Simulation summary

1. LaBiAl2O6 (Cmc21): DFT (r2SCAN) electronic permittivity by r2SCAN 4.97
2. YScO2(O2) (Cm): r2SCAN+U ΔSCF, scaled to measurement estimated energy of Ce³⁺'s lowest 4f-5d absorption 2.69 eV
3. Sr3YAlNb4SiO14 (P21): DD-RSH-CAM with spin-orbit coupling calculated band gap 2.77 eV
4. CaTiF5 (11-2) surface (C2/c): r2SCAN+U+rVV10 surface energy 0.59 J/m²